Within DFT (PBEsol), HfO2 (polar orthorhombic, No. 29) doped with Y and V on 3.12% and 3.12% of the cation sites respectively (stress-free, one quasi-random Hf30YVO64 cell, uniform polarization reversal with oxygen crossing the cation planes, through Pbcm) (remark: the same calculation in r2SCAN+rVV10 missed its lab check; real films switch at far lower fields) is found to have an intrinsic coercive field from the maximum slope of the switching path, forward of 17.6 MV/cm and a backward-switching intrinsic Ec, from the steepest gradient of the energy–polarization path of 16.4 MV/cm.

polar orthorhombic (Pca21) HfO2 with Y on 3.12% of the cation sites and P on 3.12% of the cation sites (stress-free, one quasi-random Hf30YPO64 cell, uniform polarization reversal with the polar and spacer layers swapping roles) was studied in r2SCAN+rVV10 (remark: this method missed its lab check; another path to the same state is lower; real films switch at far lower fields), where its intrinsic coercive field from the maximum slope of the switching path, forward equals 18.3 MV/cm and its backward-switching intrinsic Ec, from the steepest gradient of the energy–polarization path equals 16.9 MV/cm.